{"formula": "gaseous SnCl2Br2", "case": "name: dibromodichlorotin", "xc": "binary-encounter-Bethe (BEB) theory on Hartree-Fock orbitals with an ωB97M-V threshold", "remark": "not checked against measurements", "maximum total electron ionization cross section σ_max [Å²]": 16.3, "electron energy at the ionization cross section maximum [eV]": 66}
{"formula": "gaseous Al(EtCp)Me", "case": "name: (ethylcyclopentadienyl)(methyl)aluminium", "xc": "binary-encounter-Bethe (BEB) theory on Hartree-Fock orbitals with an ωB97M-V threshold", "remark": "not checked against measurements", "maximum total electron ionization cross section σ_max [Å²]": 22.4, "electron energy at the ionization cross section maximum [eV]": 69}
{"formula": "gaseous B(OEt)2", "case": "name: diethoxoboron", "xc": "binary-encounter-Bethe (BEB) theory on Hartree-Fock orbitals with an ωB97M-V threshold", "remark": "not checked against measurements", "maximum total electron ionization cross section σ_max [Å²]": 14.9, "electron energy at the ionization cross section maximum [eV]": 82}
{"formula": "gaseous Ga(allyl)Me2", "case": "name: (allyl)dimethylgallium", "xc": "binary-encounter-Bethe (BEB) theory on Hartree-Fock orbitals with an ωB97M-V threshold", "remark": "not checked against measurements", "maximum total electron ionization cross section σ_max [Å²]": 16.4, "electron energy at the ionization cross section maximum [eV]": 74}
{"formula": "gaseous PdF2", "case": "name: palladium difluoride", "xc": "binary-encounter-Bethe (BEB) theory on Hartree-Fock orbitals with an ωB97M-V threshold", "remark": "not checked against measurements; Hartree-Fock's electronic state may differ from DFT's; a ground state's spin is unsure", "maximum total electron ionization cross section σ_max [Å²]": 6.13, "electron energy at the ionization cross section maximum [eV]": 114}
{"formula": "gaseous NiO2", "case": "name: nickel dioxide", "xc": "binary-encounter-Bethe (BEB) theory on Hartree-Fock orbitals with an ωB97M-V threshold", "remark": "not checked against measurements; Hartree-Fock's electronic state may differ from DFT's; a ground state's spin is unsure", "maximum total electron ionization cross section σ_max [Å²]": 5.31, "electron energy at the ionization cross section maximum [eV]": 110}
{"formula": "gaseous TaOF", "case": "name: fluorooxotantalum", "xc": "binary-encounter-Bethe (BEB) theory on Hartree-Fock orbitals with an ωB97M-V threshold", "remark": "not checked against measurements; Hartree-Fock's electronic state may differ from DFT's; spin-contaminated", "maximum total electron ionization cross section σ_max [Å²]": 6.85, "electron energy at the ionization cross section maximum [eV]": 83}
{"formula": "gaseous Ru(OH)2", "case": "name: dihydroxoruthenium", "xc": "binary-encounter-Bethe (BEB) theory on Hartree-Fock orbitals with an ωB97M-V threshold", "remark": "not checked against measurements; Hartree-Fock's electronic state may differ from DFT's", "maximum total electron ionization cross section σ_max [Å²]": 8.44, "electron energy at the ionization cross section maximum [eV]": 90}
{"formula": "gaseous LaH(NHMe)2", "case": "name: hydridobis(methylamido)lanthanum", "xc": "binary-encounter-Bethe (BEB) theory on Hartree-Fock orbitals with an ωB97M-V threshold", "remark": "not checked against measurements; Hartree-Fock's electronic state may differ from DFT's", "maximum total electron ionization cross section σ_max [Å²]": 17.0, "electron energy at the ionization cross section maximum [eV]": 70}
{"formula": "gaseous CClBr", "case": "name: bromochloromethylene", "xc": "binary-encounter-Bethe (BEB) theory on Hartree-Fock orbitals with an ωB97M-V threshold", "remark": "not checked against measurements", "maximum total electron ionization cross section σ_max [Å²]": 8.67, "electron energy at the ionization cross section maximum [eV]": 68}
{"formula": "gaseous SeMe(SMe)", "case": "name: (methanethiolato)(methyl)selenium", "xc": "binary-encounter-Bethe (BEB) theory on Hartree-Fock orbitals with an ωB97M-V threshold", "remark": "not checked against measurements", "maximum total electron ionization cross section σ_max [Å²]": 13.8, "electron energy at the ionization cross section maximum [eV]": 64}
{"formula": "gaseous InH2Br", "case": "name: bromodihydridoindium", "xc": "binary-encounter-Bethe (BEB) theory on Hartree-Fock orbitals with an ωB97M-V threshold", "remark": "not checked against measurements", "maximum total electron ionization cross section σ_max [Å²]": 8.92, "electron energy at the ionization cross section maximum [eV]": 65}
{"formula": "gaseous WSCl2", "case": "name: dichlorosulfidotungsten", "xc": "binary-encounter-Bethe (BEB) theory on Hartree-Fock orbitals with an ωB97M-V threshold", "remark": "not checked against measurements; Hartree-Fock's electronic state may differ from DFT's; a ground state's spin is unsure", "maximum total electron ionization cross section σ_max [Å²]": 13.7, "electron energy at the ionization cross section maximum [eV]": 69}
{"formula": "gaseous MoHCl4", "case": "name: tetrachlorohydridomolybdenum", "xc": "binary-encounter-Bethe (BEB) theory on Hartree-Fock orbitals with an ωB97M-V threshold", "remark": "not checked against measurements; Hartree-Fock's electronic state may differ from DFT's", "maximum total electron ionization cross section σ_max [Å²]": 16.1, "electron energy at the ionization cross section maximum [eV]": 74}
{"formula": "gaseous IrI4", "case": "name: iridium tetraiodide", "xc": "binary-encounter-Bethe (BEB) theory on Hartree-Fock orbitals with an ωB97M-V threshold", "remark": "not checked against measurements; its ionization threshold is unsure; Hartree-Fock's electronic state may differ from DFT's", "maximum total electron ionization cross section σ_max [Å²]": 24.5, "electron energy at the ionization cross section maximum [eV]": 58}
{"formula": "gaseous AlMe(NH2)2", "case": "name: diamido(methyl)aluminium", "xc": "binary-encounter-Bethe (BEB) theory on Hartree-Fock orbitals with an ωB97M-V threshold", "remark": "not checked against measurements", "maximum total electron ionization cross section σ_max [Å²]": 11.1, "electron energy at the ionization cross section maximum [eV]": 72}